Within DFT-r2SCAN, tetragonal As1 La2 O2 Sb1 Zn2 (P4mm, No. 99) (at 300 K) is found to have a κ_ph ∥ a of 5.5 W m⁻¹ K⁻¹, a κ_L along b of 5.5 W m⁻¹ K⁻¹ and a lattice part of the thermal conductivity along c of 2.2 W m⁻¹ K⁻¹.
Within r2SCAN+rVV10, rhombohedral Cl9 Cs3 In2 (R-3c, No. 167) (at 300 K) is found to have a phonon thermal conductivity of 0.51 W m⁻¹ K⁻¹, a k_L (no isotope scattering) of 0.51 W m⁻¹ K⁻¹, a phonon thermal conductivity for a grain size of 100 nm of 0.45 W m⁻¹ K⁻¹, a phononic thermal diffusivity of 0.38 mm²/s, a C_V of 1.34 MJ/(m³ K) and a heat-capacity-weighted relative anharmonic linewidth (% of phonon frequency) of 5.8.
delafossite-type NdCuO2 (at 300 K) was studied in DFT-r2SCAN, where its phonon thermal conductivity equals 6.5 W m⁻¹ K⁻¹, its k_L (no isotope scattering) equals 6.6 W m⁻¹ K⁻¹, its phonon thermal conductivity for a grain size of 100 nm equals 4.4 W m⁻¹ K⁻¹, its phononic thermal diffusivity equals 3.3 mm²/s, its C_V equals 2.00 MJ/(m³ K) and its heat-capacity-weighted relative anharmonic linewidth (% of phonon frequency) equals 3.6.
AgZn2InTe4 (I-42m) (at 300 K) was studied in r2SCAN+rVV10, where its κ_ph ∥ a equals 3.7 W m⁻¹ K⁻¹, its κ_L along b equals 3.7 W m⁻¹ K⁻¹ and its lattice part of the thermal conductivity along c equals 3.3 W m⁻¹ K⁻¹.
Within DFT-r2SCAN, apatite-type Ba2La3Si3O12F (at 300 K) is found to have a κ_ph ∥ a of 2.6 W m⁻¹ K⁻¹, a κ_L along b of 2.6 W m⁻¹ K⁻¹ and a lattice part of the thermal conductivity along c of 2.6 W m⁻¹ K⁻¹.
CuMgP2O7 (P-1) (at 300 K) was studied in DFT-r2SCAN, where its κ_ph ∥ a equals 4.9 W m⁻¹ K⁻¹, its κ_L along b equals 5.3 W m⁻¹ K⁻¹ and its lattice part of the thermal conductivity along c equals 4.0 W m⁻¹ K⁻¹.
Within r2SCAN+U, Ni3(BO3)2 (Pnnm) (at 600 K) is found to have a phonon thermal conductivity of 5.8 W m⁻¹ K⁻¹, a k_L (no isotope scattering) of 5.9 W m⁻¹ K⁻¹, a phonon thermal conductivity for a grain size of 100 nm of 4.3 W m⁻¹ K⁻¹, a phononic thermal diffusivity of 1.5 mm²/s, a C_V of 3.90 MJ/(m³ K) and a heat-capacity-weighted relative anharmonic linewidth (% of phonon frequency) of 3.1.
Within DFT-r2SCAN, monoclinic As2 Cu1 Mg1 O7 (P21/c, No. 14) (at 300 K) is found to have a phonon thermal conductivity of 2.4 W m⁻¹ K⁻¹, a k_L (no isotope scattering) of 2.4 W m⁻¹ K⁻¹, a phonon thermal conductivity for a grain size of 100 nm of 2.0 W m⁻¹ K⁻¹, a phononic thermal diffusivity of 0.96 mm²/s, a C_V of 2.51 MJ/(m³ K) and a heat-capacity-weighted relative anharmonic linewidth (% of phonon frequency) of 3.7.
Within r2SCAN+rVV10, hexagonal Cr1 S8 W3 (P-6m2, No. 187) (at 600 K) (remark: metallic, and in good metals electrons carry most of the heat; the lattice part leaves out scattering by electrons, so may be too high) is found to have a phonon thermal conductivity of 51 W m⁻¹ K⁻¹, a k_L (no isotope scattering) of 57 W m⁻¹ K⁻¹, a phonon thermal conductivity for a grain size of 100 nm of 21 W m⁻¹ K⁻¹, a phononic thermal diffusivity of 23 mm²/s, a C_V of 2.21 MJ/(m³ K) and a heat-capacity-weighted relative anharmonic linewidth (% of phonon frequency) of 0.49.
Within r2SCAN+U, monoclinic Ba1 Co3 O14 P4 (P21/c, No. 14) (at 300 K) is found to have a phonon thermal conductivity of 2.4 W m⁻¹ K⁻¹, a k_L (no isotope scattering) of 2.4 W m⁻¹ K⁻¹, a phonon thermal conductivity for a grain size of 100 nm of 1.9 W m⁻¹ K⁻¹, a phononic thermal diffusivity of 1.1 mm²/s, a C_V of 2.28 MJ/(m³ K) and a heat-capacity-weighted relative anharmonic linewidth (% of phonon frequency) of 2.0.
Within r2SCAN+U, NiPtO4 (Cmmm) (at 300 K) is found to have a κ_ph ∥ a of 23 W m⁻¹ K⁻¹, a κ_L along b of 14 W m⁻¹ K⁻¹ and a lattice part of the thermal conductivity along c of 73 W m⁻¹ K⁻¹.
Within r2SCAN+rVV10, NaCl-type MnTe (at 300 K) is found to have a phonon thermal conductivity of 3.2 W m⁻¹ K⁻¹, a k_L (no isotope scattering) of 3.2 W m⁻¹ K⁻¹, a phonon thermal conductivity for a grain size of 100 nm of 2.3 W m⁻¹ K⁻¹, a phononic thermal diffusivity of 1.9 mm²/s, a C_V of 1.67 MJ/(m³ K) and a heat-capacity-weighted relative anharmonic linewidth (% of phonon frequency) of 5.0. In the lab, MnTe (P63/mmc) shows a thermal conductivity of 0.013 W/(cm K) (298 K, stoichiometric).
Within DFT-r2SCAN, tetragonal Al1 F3 (P4/nmm, No. 129) (at 600 K) is found to have a phonon thermal conductivity of 3.3 W m⁻¹ K⁻¹, a k_L (no isotope scattering) of 3.3 W m⁻¹ K⁻¹, a phonon thermal conductivity for a grain size of 100 nm of 3.2 W m⁻¹ K⁻¹, a phononic thermal diffusivity of 1.0 mm²/s, a C_V of 3.26 MJ/(m³ K) and a heat-capacity-weighted relative anharmonic linewidth (% of phonon frequency) of 4.6.
NiMn2O8 (P-3) (at 300 K) was studied in r2SCAN+U+rVV10, where its phonon thermal conductivity equals 3.0 W m⁻¹ K⁻¹, its k_L (no isotope scattering) equals 3.0 W m⁻¹ K⁻¹, its phonon thermal conductivity for a grain size of 100 nm equals 2.4 W m⁻¹ K⁻¹, its phononic thermal diffusivity equals 1.4 mm²/s, its C_V equals 2.24 MJ/(m³ K) and its heat-capacity-weighted relative anharmonic linewidth (% of phonon frequency) equals 2.9.
Within DFT-r2SCAN, FeN (F-43m) (at 300 K) (remark: These force constants put the top of the spectrum at 581 cm⁻¹, where frozen waves give 616, so the fit is doubtful) is found to have a phonon thermal conductivity of 150 W m⁻¹ K⁻¹, a k_L (no isotope scattering) of 150 W m⁻¹ K⁻¹, a phonon thermal conductivity for a grain size of 100 nm of 38 W m⁻¹ K⁻¹, a phononic thermal diffusivity of 51 mm²/s, a C_V of 2.87 MJ/(m³ K) and a heat-capacity-weighted relative anharmonic linewidth (% of phonon frequency) of 0.26.
Within DFT-r2SCAN, Al6(BO3)5F3 (P63/m) (at 600 K) is found to have a phonon thermal conductivity of 7.1 W m⁻¹ K⁻¹, a k_L (no isotope scattering) of 7.2 W m⁻¹ K⁻¹, a phonon thermal conductivity for a grain size of 100 nm of 5.7 W m⁻¹ K⁻¹, a phononic thermal diffusivity of 1.9 mm²/s, a C_V of 3.84 MJ/(m³ K) and a heat-capacity-weighted relative anharmonic linewidth (% of phonon frequency) of 1.4.